Simulation summary

We ran r2SCAN on a pair of substitutional Zn and Cl atoms on the Cu sublattice of Cu (Fm-3m) (cell with 108 lattice sites, actual separation 2.87 Å, nominal site separation 2.53 Å, 4 mutual host neighbours) and found that its d_min(Cl-Cu) is 2.40 Å and its off-centre shift of chlorine relative to its lattice site is 0.25 Å.
When a regular Si-O bond near the interface of SiO2 on the polar faces of GaN (1.3 Å into the amorphous SiO2 from interface 1, the Ga face, (0001), of GaN against SiO2, total charge 0, reaction: among the atoms of Si-O + HCl, a step that breaks O-H and forms O-H) is calculated with HSE06 (remark: one path at one site in one model; not checked against measurements), the reaction energy is -0.20 eV.
We ran rev-vdW-DF2 on the reaction 2 AlH3(N(CH3)3)(g) + WO2Cl2(g) → W(s) + 2 AlCl(g) + 4/3 N(CH3)3(g) + 2 CO(g) + 6 H2(g) + 1/3 N2(g) (remark: this method missed its lab check, putting depositions too far uphill) and found that its ΔE_rxn (electronic) is 5.91 eV, its Gibbs free energy change at 200 °C for gaseous reactants and products each at 1 bar is -0.49 eV, its Gibbs free energy change at 300 °C for gaseous reactants and products each at 1 bar is -1.63 eV and its Gibbs free energy change at 400 °C for gaseous reactants and products each at 1 bar is -2.78 eV.
When rock salt Al0.75Sc0.25N with P on 2.08% of the anion sites (stress-free, Al36Sc12PN47 SQS supercell, one configuration) is calculated with r²SCAN+rVV10 (remark: not checked against measurements), the a-axis length is 4.195 Å.
When the reaction SiH4* → SiH3* + H* on Si-terminated tetragonal WSi2(112) precovered with 16.9 F per nm² (1.24 nm² cell) is calculated with harmonic transition-state theory on RPBE//rev-vdW-DF2 (remark: the surface itself rearranges; the layer has a lower arrangement that the search missed; the layer rearranges into a higher form than its reference, and a lower one may exist; may include a further rebuilding of the surface; the reactant is unbound in this method, so this means little), the lg(k_fwd/s⁻¹) at 200 °C is -14.1, the lg(k_fwd/s⁻¹) at 300 °C is -9.8 and the lg(k_fwd/s⁻¹) at 400 °C is -6.8.
When the point defect Mo_i in ordered Mg0.5Zn0.5O (Pmc21) (ordered alloy) is calculated with r2SCAN (remark: the guest may have taken a host atom's site; this charge state isn't settled), the Mo–O nearest-neighbour bond length for charge +4 is 1.80 Å.
We ran harmonic transition-state theory on rev-vdW-DF2 on the reaction AlCpCl2* → AlCpCl* + Cl* on Al-terminated NiAl(100) (remark: this method missed its lab check on barriers; an adsorbate's ring lies on the surface, and has nearly left its metal) and found that its lg(k_fwd/s⁻¹) at 200 °C is 9.4, its lg(k_fwd/s⁻¹) at 300 °C is 10.0, its lg(k_fwd/s⁻¹) at 400 °C is 10.4 and its base-10 logarithm of the per-site reverse rate constant in s⁻¹ at 300 °C and unit coverages is 8.2.
When the reaction Y* + F* + SiCl4(g) → YCl* + SiFCl3(g) at the added Y atom (originally bonded to 6 F) on YF3(010) with one added YF3 unit (1.66 nm² cell) is calculated with rev-vdW-DF2//r²SCAN+rVV10 (remark: not checked against measurements), the reaction energy of ligand uptake is -0.37 eV.